Computed values

A neutral vacant titanium site in O₉Pb₃SnTi₂ [Pmm2, No. 25] (30-atom simulation cell, with respect to the elemental phases) was studied in HSE06 (remark: doubtful: it includes the strain energy of another functional's geometry), where its defect formation enthalpy ΔH_f equals 14.5 eV.
Within HSE06, the BaHfSe₃ (110) surface [Cmcm, No. 63] (10.0 Å thin film) is found to have an E_vac − E_VBM of 5.7 eV.
the AgC₂K (110) surface [P4/mmm, No. 123] (9.0 Å thin film) was studied in HSE06, where its average nearest-neighbor distance ⟨d_NN⟩ equals 1.895 Å, its vertical distance between the film's topmost and bottommost nuclei equals 6.130 Å and its minimum distance between any two atoms equals 1.236 Å.
Within PBEsol, the MoO₂Sc (10-10) surface [R-3m, No. 166] (3.5 Å thin film) is found to have a mean density of states in a window of roughly ±0.2 eV centred on E_F of 0.723 states/eV per atom.
Within HSE06, copper at the zinc position in Ca₃Ni₂Sb₄Zn₂ [P-3m1, No. 164] (substitution level 1/6) is found to have a substitution energy E_sub of 0.5 eV.
Within MACE-MPA-0 (machine-learned potential), CrV₈ [I4/mmm, No. 139] is found to have a formation energy of 0.0 eV atom⁻¹.
O substituting for Cl (site 2 of 4) in GaAlCl4 [P21/c] (1 in 16) was studied in rVV10 (remark: doubtful: the result may have an error that comes from the set-up or the analysis), where its maximum local spin moment equals 0.196 μ_B.
Within PET-OMAD-S (machine-learned potential), the MgPtZr₂ (110) surface [P4mm, No. 99] (9.4 Å thin film) is found to have a γ_surf of 1.4 J/m².
Within PBEsol, CuGa₂Sc₂ [C2/m, No. 12] is found to have a formation energy of -0.6 eV atom⁻¹.
the Ca₂S₄Sn (100) surface [Pbam, No. 55] (17.6 Å thin film) was studied in r2SCAN, where its γ_surf equals 0.9 J/m².
the Cr₅Ir (110) surface [P4/mmm, No. 123] (4.0 Å thin film) was studied in PBEsol+SOC (remark: doubtful), where its total magnetic moment per atom equals 0.3 Bohr magnetons per atom.
Within PBEsol, the SbY₂ (001) surface [P4/nmm, No. 129] (8.4 Å thin film) is found to have a γ_surf of 0.9 J/m².